DFT results

| Formula | Space group | Case | Theory | Result | measured |
|---|---|---|---|---|---|
| Ba2TiPoO6 | R-3 | - | r²SCANh | calculated direct band gap 3.16 eV; ρ 7.11 g/cc; energy relative to competing phases 18 meV per atom | - |
| AgBr (silver bromide) | P-3m1 | - | DFT-HSE06 | calculated E_g 0.92 eV | AgBr (rock-salt, Fm-3m): band gap = 2.7 eV |
| Be2MgH6 | Ibam | compare: mixture | PBE against the same mixture | formation energy from competing phases (GGA-PBE) 15 meV per atom | - |
| Pd3NaH6 | Cmmm | - | DFT-r2SCAN | calculated E_g 0.00 eV | - |